{"formula": "H5MgRh2", "sg": "P4/mmm", "xc": "DFT-r2SCAN", "density [g/cm³]": 5.52, "cohesive energy [eV/atom]": 3.23, "states at Fermi level [per eV per atom]": 0.17}
{"formula": "AgNa5O4", "sg": "Cmcm", "xc": "DFT-PBE", "density [g/cm³]": 3.00, "energy above competing phases [meV/atom]": 146, "cohesive energy [eV/atom]": 2.96, "states at Fermi level [per eV per atom]": 0.49}
{"formula": "AlH6KMg", "sg": "I4/mmm", "xc": "DFT-PBEsol", "density [g/cm³]": 1.53}
{"formula": "STa7WZr", "sg": "P4/nmm", "case": "no spin", "xc": "DFT-PBE", "density [g/cm³]": 14.28, "cohesive energy [eV/atom]": 7.72, "states at Fermi level [per eV per atom]": 1.05}
{"formula": "hexagonal Ge3Nb5", "xc": "DFT-r2SCAN", "density [g/cm³]": 8.37, "cohesive energy [eV/atom]": 5.95, "states at Fermi level [per eV per atom]": 0.54, "measured": "Ge3Nb5 (W5Si3 type, I4/mcm): density 8.55 g/cm³ (X-ray density)"}
{"formula": "B5BeGdMo2", "sg": "P63/mmc", "xc": "DFT-r2SCAN", "density [g/cm³]": 7.68, "energy above competing phases [meV/atom]": 91, "cohesive energy [eV/atom]": 6.02, "states at Fermi level [per eV per atom]": 0.27}
{"formula": "Cl2HKV", "sg": "Cmcm", "xc": "r2SCAN+rVV10", "density [g/cm³]": 2.64, "energy above competing phases [meV/atom]": 85, "cohesive energy [eV/atom]": 3.63}
{"formula": "Ba4Hg5O8I2", "sg": "C2/m", "xc": "DFT-r2SCAN", "density [g/cm³]": 6.85, "energy above competing phases [meV/atom]": 46, "cohesive energy [eV/atom]": 3.43}
{"formula": "FeO4RbSi", "sg": "Cm", "xc": "DFT-PBE", "density [g/cm³]": 3.09, "cohesive energy [eV/atom]": 5.32}
{"formula": "LiAl2SbO6", "sg": "Pmn21", "xc": "DFT-r2SCAN", "density [g/cm³]": 4.79, "energy above competing phases [meV/atom]": 56, "cohesive energy [eV/atom]": 5.37}
{"formula": "CrGeO4", "sg": "I41md", "xc": "r2SCAN+U", "density [g/cm³]": 5.56, "states at Fermi level [per eV per atom]": 0.039}
{"formula": "CoCrRb2S4", "sg": "C2", "xc": "DFT-r2SCAN", "density [g/cm³]": 3.19, "energy above competing phases [meV/atom]": 2, "cohesive energy [eV/atom]": 3.72}